Computed values

compound, symmetry, system, functional, remark, substitution energy [eV]
CaCo2SiGe, I4mm, "substitutional As on the Si site (As_Si), 1-in-5 replacement", MACE-MPA-0 (machine-learned potential), -, -0.1
RbSb2Se4, P-1, "substitutional S on the Se site (S_Se) (site 3 of 4), 1-in-24 replacement", rev-vdW-DF2, -, -0.3
RbLaTl2Br6, R3, "substitutional Cs on the Rb site (Cs_Rb), 1-in-4 replacement", DFT (LDA), -, -0.1
H6AlO4Br, C2/c, "substitutional Cl on the Br site (Cl_Br), 1-in-4 replacement", hybrid DFT (HSE06), -, -0.3
AlSnO3, P-31m, "Cd substituting for Al, 1 in 6", mBEEF, doubtful: it includes the strain energy of another functional's geometry, 8.4
BiRhF6, R-3, "substitutional Sb on the Bi site (Sb_Bi), 1-in-4 replacement", hybrid DFT (HSE06), doubtful: it includes the strain energy of another functional's geometry, 0.8
NiAs-type TiSe, P63/mmc, "Zn substituting for Ti, 1 in 18", rev-vdW-DF2, doubtful: it includes the strain energy of another functional's geometry, 2.3
B2 PdCu, Pm-3m, "substitutional Re on the Cu site (Re_Cu), 1-in-16 replacement", hybrid DFT (HSE06), -, 1.5
YCu4Ga6, P-6m2, "Cd substituting for Ga (12-fold site), 1 in 18", MS0, doubtful: it includes the strain energy of another functional's geometry, 0.4
Ag2In2S3Te, C2, "substitutional P on the S site (P_S) (site 2 of 2), 1-in-12 replacement", DFT (LDA), doubtful: it includes the strain energy of another functional's geometry, 1.7
ordered Hf0.5Zr0.5N, P-6m2, "substitutional W on the Zr site (W_Zr), 1-in-9 replacement", DFT (r2SCAN), -, 3.6
davemaoite (calcium metasilicate), Pm-3m, "substitutional Gd on the Ca site (Gd_Ca), 1-in-8 replacement", DFT (r2SCAN), -, 2.3
C6NH6Br3, P2_1/m, "substitutional S on the Br site (S_Br) (site 1 of 3), 1-in-6 replacement", r2SCAN+D3(BJ), -, 1.3
Pb6STe5, P-3m1, "Sb substituting for Pb (site 2 of 3), 1 in 24", SevenNet-l3i5 (machine-learned potential), -, 0.8
In3Te4, R-3m, "substitutional Mg on the In site (Mg_In) (site 2 of 2), 1-in-12 replacement", PET-OMAD-S (machine-learned potential), doubtful: it includes the strain energy of another functional's geometry, -0.7
LiNbO3-type zinc metagermanate, -, "substitutional Se on the Ge site (Se_Ge), 1-in-8 replacement", DFT (r2SCAN), -, 4.8